Simulation summary

r2SCAN+rVV10 run on non-polar orthorhombic (Pbcn) Hf0.5Zr0.5O2 with La on 6.25% of the cation sites and H on 3.12% of the anion sites, stress-free, one quasi-random Hf15Zr15La2O62H2 cell (remark: not checked against measurements) finished: shortest edge of the pseudocubic cell = 5.031 Å, middle edge of the pseudocubic cell = 5.192 Å, longest edge of the pseudocubic cell = 5.624 Å